Computed values

Formula	Space group	Case	Method	Result
L10 InMg	-	-	DFT-PBEsol	resistivity times mean free path, ρλ (along c) 8.315 10⁻¹⁶ Ω m²
NbNiSn	P63/mmc	-	DFT (r2SCAN)	resistivity times mean free path, ρλ (along c) 13.44 10⁻¹⁶ Ω m²
Zr-Cu-Al compound ZrCuAl	#194	with the lattice vectors of TiCuAl	DFT (r2SCAN)	resistivity times mean free path, ρλ (along c) 3.833 10⁻¹⁶ Ω m²
Sc-Zr compound ScZr₂	#139	-	DFT (r2SCAN)	resistivity times mean free path, ρλ (along c) 12.01 10⁻¹⁶ Ω m²
calcium platinum phosphide (CaPt₃P)	#99	-	DFT (r2SCAN)	resistivity times mean free path, ρλ (along c) 8.785 10⁻¹⁶ Ω m²
potassium ruthenium oxide (KRuO₃)	#123	-	DFT-PBEsol	resistivity times mean free path, ρλ (along c) 7.619 10⁻¹⁶ Ω m²
Hf3CN2	I4/mmm	-	DFT (r2SCAN)	resistivity times mean free path, ρλ (along c) 19.18 10⁻¹⁶ Ω m²
LaAu2Cu2	I4/mmm	-	DFT (r2SCAN)	resistivity times mean free path, ρλ (along c) 14.12 10⁻¹⁶ Ω m²
Ag3ZnIn2	P4/mmm	on the lattice of Mg3ZnIn2	DFT (r2SCAN)	resistivity times mean free path, ρλ (along c) 11.37 10⁻¹⁶ Ω m²
BaCo2GeP	I4mm	-	DFT (r2SCAN)	resistivity times mean free path, ρλ (along c) 37.28 10⁻¹⁶ Ω m²
ordered Hf₀.₅Ti₀.₅B₂	#191	-	DFT-PBEsol	resistivity times mean free path, ρλ (along c) 30.81 10⁻¹⁶ Ω m²
Y-Hf-Au compound YHfAu₄	#123	-	DFT (r2SCAN)	resistivity times mean free path, ρλ (along c) 58.27 10⁻¹⁶ Ω m²
barium indium oxide (Ba₃InO)	#221	+2% isotropic strain within the (001) plane	DFT-PBEsol	resistivity times mean free path, ρλ (along c) 16.51 10⁻¹⁶ Ω m²; energy relative to the unstrained cell 4.281 meV/atom; mean in-plane stress, positive in tension 1.015 GPa
SrNb₂Si₂C	#123	-	DFT (r2SCAN)	resistivity times mean free path, ρλ (along c) 48.16 10⁻¹⁶ Ω m²
Sr-In compound SrIn₂	#141	-	DFT (r2SCAN)	resistivity times mean free path, ρλ (along c) 30.78 10⁻¹⁶ Ω m²
HfTiMoNi	P4mm	-	DFT (r2SCAN)	resistivity times mean free path, ρλ (along c) 16.05 10⁻¹⁶ Ω m²
magnesium silicide (Mg₂Si)	#194	-	DFT (r2SCAN)	resistivity times mean free path, ρλ (along c) 13.36 10⁻¹⁶ Ω m²
Ti4AuCu	P4/mmm	on the lattice of Ti4NiCu	DFT (r2SCAN)	resistivity times mean free path, ρλ (along c) 32.81 10⁻¹⁶ Ω m²
yttrium titanium antimonide (YTiSb)	#129	-	DFT (r2SCAN)	resistivity times mean free path, ρλ (along c) 50.62 10⁻¹⁶ Ω m²
BaZnGeSi₂	#119	-	DFT-PBEsol	resistivity times mean free path, ρλ (along c) 73.87 10⁻¹⁶ Ω m²
Ca-Au-Ga compound Ca₄AuGa	#123	with the lattice vectors of Sr₄AuGa	DFT-PBEsol	resistivity times mean free path, ρλ (along c) 29.07 10⁻¹⁶ Ω m²
gold palladium tin antimonide (Au₂Pd₂SnSb)	#160	-	DFT-PBEsol	resistivity times mean free path, ρλ (along c) 22.36 10⁻¹⁶ Ω m²
Ag-Sn compound Ag₅Sn	#155	-	DFT (r2SCAN)	resistivity times mean free path, ρλ (along c) 13.31 10⁻¹⁶ Ω m²
Sr-Pt-Pd compound Sr₂PtPd₃	#166	-	DFT (r2SCAN)	resistivity times mean free path, ρλ (along c) 16.53 10⁻¹⁶ Ω m²
AgCu2Sn2	P-6m2	on the lattice of PdCu2Sn2	DFT-PBEsol	resistivity times mean free path, ρλ (along c) 12.23 10⁻¹⁶ Ω m²
ZrHf2Ru3	P4/mmm	on the lattice of ZrTi2Ru3	DFT (r2SCAN)	resistivity times mean free path, ρλ (along c) 16.82 10⁻¹⁶ Ω m²
V-Au-Ga compound VAuGa₂	#123	-	DFT-PBEsol	resistivity times mean free path, ρλ (along c) 21.56 10⁻¹⁶ Ω m²
Hf-Zn-Ga compound Hf₃Zn₂Ga	#123	-	DFT (r2SCAN)	resistivity times mean free path, ρλ (along c) 55.67 10⁻¹⁶ Ω m²
niobium vanadium carbide (Nb₂VC₃)	#164	-	DFT (r2SCAN)	resistivity times mean free path, ρλ (along c) 8.870 10⁻¹⁶ Ω m²
ScHf4Cu	P4/mmm	-	DFT (r2SCAN)	resistivity times mean free path, ρλ (along c) 26.06 10⁻¹⁶ Ω m²
CaGa3Al	I4mm	on the lattice of BaGa3Al	DFT (r2SCAN)	resistivity times mean free path, ρλ (along c) 27.58 10⁻¹⁶ Ω m²
BaZn5	P6/mmm	-	DFT (r2SCAN)	resistivity times mean free path, ρλ (along c) 46.70 10⁻¹⁶ Ω m²